Calculations on the interface between NbSi₂ and InAlP₂(001) with r2SCAN yield an interface energy of 1.28 J/m². With r2SCAN, we obtain for HfB2 on InAlP2(110) an interface energy of 1.63 J/m². With r2SCAN, we obtain for the interface between Mo₃Si and InGaAs₂(001) an interface energy of 1.19 J/m². Calculations on Nb on AlSb(110) with r2SCAN yield an interface energy of 0.654 J/m². Calculations on ErSi on Ge(001) with r2SCAN yield an interface energy of -0.139 J/m². Calculations on the interface between Ti₂AlC and Si(110) with r2SCAN yield an interface energy of -0.199 J/m². With r2SCAN, we obtain for the interface between NiGe and Cd₂SeTe(001) an interface energy of 1.20 J/m². Calculations on ErSi on AlAs(001) with r2SCAN yield an interface energy of -0.340 J/m². With r2SCAN, we obtain for the interface between Au and Si(001) an interface energy of 0.428 J/m². Calculations on the interface between Lu₃Si₅ and Cd₂SeTe(110) with r2SCAN yield an interface energy of -0.219 J/m². With r2SCAN, we obtain for the interface between Zr₂Si and Si(001) an interface energy of 0.677 J/m². With r2SCAN, we obtain for the interface between GdSi and CdZnTe₂(001) an interface energy of -0.431 J/m². With r2SCAN, we obtain for CoSi2 on GaP(110) an interface energy of 1.42 J/m². Calculations on the interface between Pt and Ga₂AsSb(110) with r2SCAN yield an interface energy of -1.34 J/m². Calculations on TiGe2 on BAs(110) with r2SCAN yield an interface energy of 0.942 J/m². With r2SCAN, we obtain for the interface between Ru₂Si and CdS(101̄0) an interface energy of 1.28 J/m².